Simulation summary

crystal	space group	method	result
Sr2Zn2Bi3	No. 63	r²SCAN+rVV10	mean Bader basin volume V_Bader of Sr 21.4 Å^3; mean Bader basin volume V_Bader of Zn 19.0 Å^3; mean Bader basin volume V_Bader of Bi 41.4 Å^3
Sr2CrO4	No. 33	r²SCAN+U	average Sr Bader charge 1.62 e; average Cr Bader charge 1.91 e; average O Bader charge -1.29 e
Mn2Pd4GaSn	R-3m	r2SCAN meta-GGA	occupation n_3d per Mn atom 5.4; mean energy of the filled manganese 3d states measured from the Fermi level -3.38 eV; occupation n_4d per Pd atom 9.4; mean energy of the filled palladium 4d states measured from the Fermi level -3.53 eV; occupation n_4s per Ga atom 1.2; mean energy of the filled gallium 4s states measured from the Fermi level -7.26 eV
ScMgAu2Zn2	No. 164	r2SCAN meta-GGA	interband ε_2 at 0.5 eV 61; interband ε_2 at 0.75 eV 43; interband ε_2 at 1 eV 26; interband ε_2 at 1.25 eV 15; interband ε_2 at 1.5 eV 12; interband ε_2 at 2 eV 11
Ca2ZnFeSi4O12	No. 5	r²SCAN+U shifted to the HSE06 gap	long-wavelength index of refraction 1.73; high-frequency dielectric constant 3.01; real part of the complex refractive index at 589 nm 1.75; long-wavelength refractive-index anisotropy 0.032; double refraction for 589 nm light 0.033; constringence 58
Sb3AsTe6	No. 11	r²SCAN+rVV10 shifted to the HSE06 gap	refractive index n along [010] at λ = 589 nm 4.48; real part of the refractive index at 589 nm with the electric field 18° off the a axis 4.98; refractive index at 589 nm at 41° to the c axis 5.51
Sc3Ru2Zn	No. 123	r2SCAN meta-GGA	compression modulus 116 GPa
SrMgZnIn2	No. 119	r2SCAN meta-GGA	interband ε_2 at 3 eV 15; interband ε_2 at 5 eV 3.8
Sn5Te4S	No. 160	HSE06 hybrid DFT	calculated minimum vertical gap between the valence and conduction bands 0.18 eV; calculated fundamental gap including spin–orbit effects 0.00 eV
Rb2GeSi3O9	P63/m	r2SCAN meta-GGA	band gap pressure coefficient 84.3 meV/GPa; calculated derivative of the band gap with respect to ln V -7.80 eV; calculated slope of the minimum direct gap vs. ln(V/V_0) -7.09 eV; inverse volume compressibility 92.5 GPa
BaRu3Ge6	No. 63	r2SCAN meta-GGA	interband ε_2 at 0.5 eV 20; interband ε_2 at 0.75 eV 13; interband ε_2 at 1 eV 15; interband ε_2 at 1.25 eV 12; interband ε_2 at 1.5 eV 14; interband ε_2 at 2 eV 14
Y2UPuO8	No. 47	r2SCAN meta-GGA	magnetization 0.31 T
Pd7Sb3	No. 12	r2SCAN meta-GGA	unscreened Drude plasma energy 4.35 eV; minimum unscreened ħω_p over polarizations 3.69 eV; −ε_1/ε_2 at 633 nm 0.32; opaque-surface solar absorptance α_sol 38 %; luminous transmittance T_lum for a 10 nm thin film 32 %; width of the energy range where the principal components of Re ε differ in sign 0.00 eV
Na4PdPtH4	P4/mmm	r2SCAN meta-GGA	resistivity–mean free path product along the worst axis 725 ×10⁻¹⁶ Ω m²
ScHf2Co3	No. 123	r2SCAN meta-GGA	compression modulus 136 GPa
CaMg3	Cmcm	r2SCAN meta-GGA	volume per atom 26.9 Å3/atom